First-principles data

the gas-phase DEA reaction TiF<sub>3</sub>(NH<sub>2</sub>) + e⁻ → TiF<sub>2</sub>(NH<sub>2</sub>) + F⁻ was studied in B2GP-PLYP-D3(BJ)//ωB97X-D3(BJ) (remark: not checked against measurements), where its thermodynamic threshold energy at 0 K equals 2.43 eV.
the gas-phase ion-pair formation e⁻ + InMe(OtBu) → In(OtBu)⁺ + CH3⁻ + e⁻ was studied in PBE0-D3(BJ)//ωB97X-D3(BJ) (remark: not checked against measurements), where its thermodynamic threshold energy at 0 K equals 8.77 eV.
dissociative ionization of gaseous Hf(SiCl<sub>3</sub>)Cl<sub>3</sub> into Hf(SiCl<sub>3</sub>)Cl<sub>2</sub> + Cl⁺ + 2 e⁻ by electron impact was studied in PBE0-D3(BJ)//ωB97X-D3(BJ) (remark: not checked against measurements), where its thermodynamic threshold energy at 0 K equals 18.37 eV.
the gas-phase dissociative electron attachment e⁻ + InBr2I → InBrI⁻ + Br was studied in r²SCAN-D4//ωB97X-D3(BJ) (remark: not checked against measurements), where its thermodynamic threshold energy at 0 K equals -0.08 eV.
dissociative electron attachment to gas-phase AsOI<sub>2</sub> yielding AsI<sub>2</sub>⁻ + O was studied in ωB97M-V//ωB97X-D3(BJ) (remark: not checked against measurements; a ground state's spin is unsure), where its thermodynamic threshold energy at 0 K equals 1.24 eV.
the gas-phase dissociative electron attachment e⁻ + Nb(NtBu)(NEt2) → Nb(NtBu)⁻ + NEt2 was studied in r²SCAN-D4//ωB97X-D3(BJ) (remark: not checked against measurements; a ground state's spin is unsure), where its thermodynamic threshold energy at 0 K equals 2.47 eV.
dissociative electron attachment to gas-phase HfCl<sub>2</sub> yielding HfCl⁻ + Cl was studied in PBE0-D3(BJ)//ωB97X-D3(BJ) (remark: not checked against measurements), where its thermodynamic threshold energy at 0 K equals 4.74 eV.
Within r²SCAN-D4//ωB97X-D3(BJ), the gas-phase dissociative ionization e⁻ + ZnEt(nPr) → Zn(nPr) + C2H5⁺ + 2 e⁻ (remark: not checked against measurements) is found to have a thermodynamic threshold energy at 0 K of 10.85 eV.
the gas-phase ion-pair formation e⁻ + WO(OH)2 → WO(OH)⁺ + OH⁻ + e⁻ was studied in PBE0-D3(BJ)//ωB97X-D3(BJ) (remark: not checked against measurements), where its thermodynamic threshold energy at 0 K equals 11.60 eV.
the gas-phase electron-impact dissociative ionization TiCl(NH<sub>2</sub>)<sub>3</sub> + e⁻ → NH<sub>2</sub>⁺ + TiCl(NH<sub>2</sub>)<sub>2</sub> + 2e⁻ was studied in CCSD(T)//ωB97X-D3(BJ) (remark: not checked against measurements; some of this molecule's thresholds have a large triples correction), where its thermodynamic threshold energy at 0 K equals 14.86 eV.
dissociative electron attachment to gas-phase CHF<sub>2</sub>CF<sub>2</sub> yielding C<sub>2</sub>F<sub>4</sub>⁻ + H (parent molecule: 1,1,2,2-tetrafluoroethyl radical) was studied in ωB97M-V//ωB97X-D3(BJ) (remark: not checked against measurements), where its thermodynamic threshold energy at 0 K equals 2.10 eV.
the gas-phase dissociative electron attachment e⁻ + TaOF → TaF⁻ + O was studied in B2GP-PLYP-D3(BJ)//ωB97X-D3(BJ) (remark: not checked against measurements), where its thermodynamic threshold energy at 0 K equals 7.47 eV.
Within PBE0-D3(BJ)//ωB97X-D3(BJ), the gas-phase dissociative ionization e⁻ + SnMe3(OCH2CF3) → SnMe2(OCH2CF3) + CH3⁺ + 2 e⁻ (remark: not checked against measurements) is found to have a thermodynamic threshold energy at 0 K of 12.85 eV.
the gas-phase dissociative ionization e⁻ + Ru(PhEt)(chd) → Ru(chd) + PhEt⁺ + 2 e⁻ (PhEt: ethylbenzene, chd: 1,3-cyclohexadiene) was studied in r²SCAN-D4//ωB97X-D3(BJ) (remark: not checked against measurements), where its thermodynamic threshold energy at 0 K equals 11.66 eV.
Within PBE0-D3(BJ)//ωB97X-D3(BJ), dissociative ionization of gaseous TaF<sub>2</sub> into TaF + F⁺ + 2 e⁻ by electron impact (remark: not checked against measurements; a ground state's spin is unsure) is found to have a thermodynamic threshold energy at 0 K of 24.08 eV.
the gas-phase dissociative electron attachment e⁻ + SiMeI3 → SiMeI2 + I⁻ was studied in B2GP-PLYP-D3(BJ)//ωB97X-D3(BJ) (remark: not checked against measurements), where its thermodynamic threshold energy at 0 K equals 0.13 eV.